Computed values

DFT-r2SCAN gives ScAgS2 (P3m1) an a-axis lattice constant of 3.783 angstrom, a unit-cell parameter c of 6.743 angstrom, a volumetric mass density of 4.310 g/cm^3 and a mean nearest-neighbour distance of 2.510 angstrom.
DFT-r2SCAN gives ordered Cd0.2Zn0.8S0.4Te0.6 (R3m) (under biaxial strain of -0.8% in the (10-10) plane) a volume of 26 Å³ per atom.
MACE-MPA-0 (machine-learned potential) gives LiMg2AlO4 (I-42m) a Hill-averaged shear modulus G_H of 50.57 GPa, a Young's modulus E in the Hill approximation of 130.2 GPa, a C11 of 138.1 GPa, a C12 of 74.59 GPa, a C13 of 89.35 GPa and a C33 of 135.6 GPa.
EAM (force field) gives TaPt (P4/mmm) (remark: doubtful: it relaxed to a cell whose proportions differ from the given one's by over 8%) a C11 of 350.9 GPa, a C12 of 92.01 GPa, a C13 of 151.4 GPa, a C33 of 243.8 GPa and a C44 of 40.59 GPa.
vdW-DF-cx gives dithallium selenide (P-3m1) (remark: without LO-TO splitting) a maximum zone-center phonon frequency (no LO-TO splitting) of 97 cm⁻¹.
MACE-MPA-0 (machine-learned potential) gives MoNi (Pmma) (constrained to the MoPt lattice) a lowest zone-centre optic mode frequency (negative when imaginary) of 23.90 cm⁻¹.
DFT-r2SCAN gives calcite calcium carbonate (R-3c) ((10-10) biaxial strain, ε_∥ = +2.25%, ε_⊥ = 0) a mean nearest-neighbour distance of 1.513 angstrom, a minimum first-shell distance around Ca of 2.388 angstrom and a d_max from Ca to its first coordination shell of 2.415 angstrom.
PBEsol+SOC predicts that MgVO3 (Cmcm) (+1.6% biaxial strain in the (100) plane) has a magnetization M of 0.2 μ_B/atom.
DFT-PBEsol gives Ru2AgCu3 (Amm2) (P = 1.5 GPa) a DOS within ~0.2 eV of E_F of 1.202 states/eV per atom.
DFT-PBEsol predicts that YCuOTe (P4/nmm) has a volume of 18 Å³ per atom.
WC predicts that Ti3TaZn2 (P-3m1) has an E_form of -0.1 eV per atom.
DFT-PBEsol gives Mo2CuRh (Pmm2) a ρ(300 K) of 22 μΩ·cm.